- Pmmn Ag₃Sn(100)/F4̄3m AlP(110) interface: r2SCAN+rVV10 (remark: this method failed a lab check: work of separation) W_sep 0.89 J/m2